First-principles data

[DD-r²SCAN + one-dimensional multiphonon theory with HSE06 coupling] wurtzite GaN (space group P63mc), Ge on Ga's site next to interstitial N, net spin 1 μB at charge +1 and 0 μB at charge 0 (remark: other routes probably dominate; such values missed their lab check badly, and real capture can be far faster): direct multiphonon capture cross-section at 300 K (electron capture at charge +1) = 6e-19 cm²
[DD-r²SCAN + one-dimensional multiphonon theory with HSE06 coupling] 4H-SiC (space group P63mc), Al on Si's site next to Si on C's site, on the quasi-cubic site of C and the quasi-cubic site of Si, net spin 1 μB at charge 0 and 0 μB at charge -1 (remark: the pair isn't bound at some charges; from an extrapolated curve; other routes probably dominate; such values missed their lab check badly, and real capture can be far faster): direct multiphonon capture cross-section at 300 K (hole capture at charge -1) = 1.7e-21 cm²
[DD-r²SCAN + one-dimensional multiphonon theory with HSE06 coupling] monoclinic HfO2 (space group P21/c), Sc on Hf's site next to interstitial Cu, net spin 1 μB at charge +1 and 0 μB at charge 0 (remark: other routes probably dominate; depends on where the coupling is taken; such values missed their lab check badly, and real capture can be far faster): direct multiphonon capture cross-section at 300 K (electron capture at charge +1) = 9.5e-22 cm²
[HSE06 + one-dimensional multiphonon theory] CuAu-type In0.5Ga0.5As, Au substituting for Ga, total magnetization (μB): 0 for q = 0, 1 for q = -1 (remark: the spin is unsure; other routes probably dominate; depends on where the coupling is taken; such values missed their lab check badly, and real capture can be far faster): direct multiphonon capture cross-section at 300 K (electron capture at charge 0) = 2.6e-20 cm², direct multiphonon capture cross-section at 150 K (electron capture at charge 0) = 2.3e-21 cm², direct multiphonon capture cross-section at 450 K (electron capture at charge 0) = 8.3e-20 cm², direct multiphonon capture coefficient at 300 K (electron capture at charge 0) = 1.6e-12 cm³/s, activation energy of the capture cross-section near 300 K (electron capture at charge 0) = 0.08 eV, direct multiphonon capture cross-section at 300 K (hole capture at charge -1) = 1.8e-19 cm²